DFT results

According to hybrid DFT (HSE06), Si_Hf–Ti_Hf in m-HfO2 (charge -1, spin 1/2, about C1 symmetry, nucleus: O with 1 Ti at 2.07 Å and 3 Hf at 2.17 to 2.26 Å, 2.07 Å from the atom with the most spin) (remark: the sign means little, as η is near 1) has a ¹⁷O quadrupolar coupling constant CQ of 0.75 MHz and a ηQ of 0.99.

At the r²SCAN on HSE06 geometries level, N_O–V_Al in theta-Al2O3 (charge -3, spin 1/2, on the Al site with 4 O at a mean 1.77 Å and the O site with 3 Al at a mean 1.83 Å, about Cs symmetry, nucleus: O with 4 Al at 1.78 to 2.06 Å, 2.56 Å from the atom with the most spin) shows a ¹⁷O quadrupolar coupling constant CQ of -0.94 MHz and a local spin population from Voronoi analysis of 0.020 electrons.

At the r²SCAN on HSE06 geometries level, Hf_Zr–O_i in monoclinic ZrO2 (space group P21/c, No. 14) (charge +1, spin 1/2, about C1 symmetry, nucleus: O with 1 O at 1.37 Å, 2 Zr at 2.19 to 2.58 Å and 1 Hf at 2.81 Å, part of the defect and with the most spin) (remark: this charge is never the stable one; the sign means little, as η is near 1) shows a ¹⁷O quadrupolar coupling constant CQ of 13.6 MHz.